DFT results

Task: estimate the r2SCAN result for NaB$_{3}$C$_{2}$N$_{2}$ (P$\bar{6}$).
Answer: density 1.97 g/cm³, energy above competing phases 23 meV/atom and cohesive energy 6.32 eV/atom

Q: What does r2SCAN give for Zr$_{4}$PdCuGe$_{4}$P$_{2}$S$_{2}$ (I4/mmm)?
A: The density is 6.53 g/cm³, the energy above competing phases is 202 meV/atom, the cohesive energy is 5.07 eV/atom and the states at Fermi level is 0.47 per eV per atom.

Q: What does r2SCAN give for GdScN$_{2}$ (R$\bar{3}$m)?
A: The density is 7.17 g/cm³, the cohesive energy is 6.30 eV/atom and the states at Fermi level is 0.019 per eV per atom.

When BiAlO3 (perovskite, R3c) is measured, the density is 8.201 g/cm³ (from unit-cell volume).
Task: estimate the r2SCAN result for BiAlO$_{3}$ (Pcca).
Answer: density 7.07 g/cm³ and cohesive energy 5.15 eV/atom

Q: What does r2SCAN give for Zr$_{2}$Ge$_{3}$ (Pmmn)?
A: The density is 7.18 g/cm³, the energy above competing phases is 8 meV/atom, the cohesive energy is 5.32 eV/atom and the states at Fermi level is 0.30 per eV per atom.

Task: estimate the r²SCAN+rVV10 result for Na$_{3}$Ca$_{2}$Th$_{3}$F$_{18}$ (Im$\bar{3}$m).
Answer: density 5.52 g/cm³ and cohesive energy 5.64 eV/atom

Task: estimate the r2SCAN result for AgScZrTiTe$_{6}$ (P312).
Answer: density 6.02 g/cm³, energy above competing phases 25 meV/atom, cohesive energy 4.00 eV/atom and states at Fermi level 0.14 per eV per atom

Experiment gives Ta2N (P63/mmc) a cohesive energy of 7.98 eV per atom (atomization enthalpy at 298 K, thermochemical cycle). Experiment gives Ta2N (hexagonal, P63/mmc) a density of 15.86 g/cm³ (theoretical density).
Q: What does r2SCAN give for Ta$_{2}$N (P$\bar{3}$m1) (spin-paired calculation)?
A: The density is 15.60 g/cm³, the cohesive energy is 7.77 eV/atom and the states at Fermi level is 0.376 per eV per atom.

In experiments on Fe2O3 (R-3c), the density is 5.26 g/cm³ (α (hematite)).
Q: What does PBEsol give for alpha-Fe$_{2}$O$_{3}$ (R$\bar{3}$c)?
A: The density is 5.56 g/cm³ and the energy above competing phases is -32 meV/atom.

Task: estimate the r2SCAN result for PdSbP (P2$_{1}$3).
Answer: density 7.44 g/cm³, energy above competing phases 94 meV/atom, cohesive energy 3.67 eV/atom and states at Fermi level 0.16 per eV per atom

Q: What does r²SCAN+rVV10 give for LiRhCdSn (P6$_{3}$mc)?
A: The density is 8.08 g/cm³, the energy above competing phases is 124 meV/atom, the cohesive energy is 3.36 eV/atom and the states at Fermi level is 0.38 per eV per atom.

Q: What does r²SCAN+U give for Al7TiMo8O24 (Pm)?
A: The density is 4.76 g/cm³ and the energy above competing phases is 105 meV/atom.